Computed values

compound & space group & system & functional & remark & DMFT plasma energy from the partial conductivity sum rule with a cutoff of 0.5 eV [eV] \\
\hline
Co$_5$Ni & P$\bar{6}$2m & - & r²SCAN+DMFT at 600 K with a fixed double counting, paramagnetic, from the conductivity under 0.5 eV & - & 6.17 \\
CuVO(SeO$_3$)$_2$ & P2$_1$/c & double counting: fixed, bands: r2scan, kelvin: 600, wavelength: 633 & r²SCAN+DMFT at 600 K with no U on the anions and a fixed double counting, paramagnetic, from the conductivity under 0.5 eV & as a metal, which may be false & 0.96 \\
Mn$_4$FeGe$_3$ & P$\bar{3}$1m & - & r²SCAN+DMFT at 600 K with a fixed double counting, paramagnetic, from the conductivity under 0.5 eV & - & 3.38 \\
L10-ordered MnGa & - & j: 1.2, double counting: fixed, kelvin: 600, wavelength: 300 & r²SCAN+DMFT at 600 K with J = 1.2 eV and a fixed double counting, paramagnetic, from the conductivity under 0.5 eV & - & 3.78 \\
Co$_3$Sn$_2$ & Pnma & - & r²SCAN+DMFT at 600 K with a fixed double counting, paramagnetic, from the conductivity under 0.5 eV & - & 3.61 \\
MgNi$_4$O$_8$ & R3m & double counting: following, bands: r2scan, kelvin: 600, wavelength: 633 & r²SCAN+DMFT at 600 K with no U on the anions, paramagnetic, from the conductivity under 0.5 eV & as a metal, which may be false & 1.51 \\
C14 NbMn$_2$ & - & - & r²SCAN+DMFT at 600 K with a fixed double counting, paramagnetic, from the conductivity under 0.5 eV & - & 4.58 \\
Al$_{4}$Ga$_{4}$Mn$_{4}$Y & I4/mmm & double counting: fixed, kelvin: 600, wavelength: 633 & r²SCAN+DMFT at 600 K with a fixed double counting, paramagnetic, from the conductivity under 0.5 eV & - & 3.92 \\
CoTi2Se4 & C2/m & - & r²SCAN+DMFT at 600 K with no U on the anions and a fixed double counting, paramagnetic, from the conductivity under 0.5 eV & - & 2.53 \\
SrFe$_4$As$_{12}$ & Im$\bar{3}$ & - & r²SCAN+DMFT at 600 K with no U on the anions and a fixed double counting, paramagnetic, from the conductivity under 0.5 eV & - & 2.44 \\
Fe$_5$Si$_2$B & I4/mcm & - & r²SCAN+DMFT at 600 K with a fixed double counting, paramagnetic, from the conductivity under 0.5 eV & - & 3.99 \\
ε-Ti$_2$N & P4$_2$/mnm & - & r²SCAN+DMFT at 600 K with no U on the anions, paramagnetic, from the conductivity under 0.5 eV & - & 3.99 \\
ErFe₂Ge₂ & #139 & j: 0.3, double counting: fixed, bands: r2scan, kelvin: 600, wavelength: 5000 & r²SCAN+DMFT at 600 K with J = 0.3 eV and a fixed double counting, paramagnetic, from the conductivity under 0.5 eV & - & 3.62 \\
Zr2MnFe3 & R-3m & - & r²SCAN+DMFT at 600 K with a fixed double counting, paramagnetic, from the conductivity under 0.5 eV & - & 4.24 \\
FeCo$_3$Al$_2$ & P4/mmm & - & r²SCAN+DMFT at 600 K with a fixed double counting, paramagnetic, from the conductivity under 0.5 eV & - & 3.38 \\
InCo$_{2}$Nd & Pmma & - & r²SCAN+DMFT at 600 K with a fixed double counting, paramagnetic, from the conductivity under 0.5 eV & - & 4.26 \\
MgTi4N5 & C2/m & double counting: following, bands: r2scan, kelvin: 600, wavelength: 5000 & r²SCAN+DMFT at 600 K with no U on the anions, paramagnetic, from the conductivity under 0.5 eV & - & 4.93 \\
Mn$_3$Fe$_4$ & I4/mmm & - & r²SCAN+DMFT at 600 K with a fixed double counting, paramagnetic, from the conductivity under 0.5 eV & - & 4.86 \\
Tb2Co2In & Cmmm & - & r²SCAN+DMFT at 600 K with a fixed double counting, paramagnetic, from the conductivity under 0.5 eV & - & 4.17 \\
ThMn$_2$Si$_2$ & I4/mmm & - & r²SCAN+DMFT at 600 K with a fixed double counting, paramagnetic, from the conductivity under 0.5 eV & - & 3.16 \\
Zr3Fe4Ge4 & Immm & - & r²SCAN+DMFT at 600 K with a fixed double counting, paramagnetic, from the conductivity under 0.5 eV & - & 3.35 \\
La$_2$Mn$_3$FeSi$_4$ & P$\bar{4}$m2 & - & r²SCAN+DMFT at 600 K with a fixed double counting, paramagnetic, from the conductivity under 0.5 eV & - & 3.09 \\
4H-NbSe$_2$ & P$\bar{6}$m2 & double counting: fixed, kelvin: 600, wavelength: 633 & r²SCAN+DMFT at 600 K with no U on the anions and a fixed double counting, paramagnetic, from the conductivity under 0.5 eV & - & 2.54 \\
GaTi8N4 & I4/m & - & r²SCAN+DMFT at 600 K with no U on the anions, paramagnetic, from the conductivity under 0.5 eV & - & 3.54 \\